Fe4CoSi (P4/mmm), (110) surface, 7.9 Å film by HISS → work function Φ 4.63 eV
tetragonal Ti8In (I4/mmm, #139), (001) surface plane, slab thickness = 3.9 Å by PBEsol → DOS within ~0.2 eV of E_F 1.137 states/eV per atom
SrHOBr (C2/m) by r²SCAN → enthalpy of formation -2.25 eV per atom
tetragonal Sc2Cu2Bi (P4/mbm, #127), Va_Sc[0], 30-atom supercell, referenced to the pure elements by r2SCAN+rVV10 → defect formation enthalpy ΔH_f 3.12 eV
hexagonal ordered HfAs0.5P0.5 (P6_3/mmc, #194) by PET-MAD-S 1.6 (machine-learned potential) → enthalpy of formation -1.35 eV per atom
rhombohedral Ga7P6As (R3, #146), Va_Ga[0] (site 1 of 3), 28-atom supercell, referenced to the pure elements by PBEsol (remark: doubtful) → defect formation enthalpy ΔH_f 4.35 eV
cubic NbW2Mo (F-43m, #216), (110) surface plane, slab thickness = 9.0 Å by r²SCAN → surface energy 3.13 J/m²
tetragonal TaAs (I4_1md, #109), Zr_Ta, 1/18 substitution by HSE06 → calculated gap between the highest occupied and lowest unoccupied levels 0.000 eV
O1-NiO2 (P-3m1, #164), Cu_Ni, 1/9 substitution by DD-r2SCANH (remark: doubtful) → calculated largest energy gap near the Fermi level 0.742 eV
monoclinic Rb2CaZn2Se3S (Cm, #8) by r2SCAN+D4 → average electron effective mass 0.27 m₀
monoclinic SrSb2 (P2_1/m, #11), (010) surface plane, slab thickness = 10.8 Å by PBEsol → ⟨d_NN⟩ 3.024 Å, geometric slab thickness excluding atomic radii 9.078 Å, min. internuclear distance 2.814 Å
monoclinic Sn4Hg2Se3Te3 (Pm, #6) by r²SCAN → enthalpy of formation -0.28 eV per atom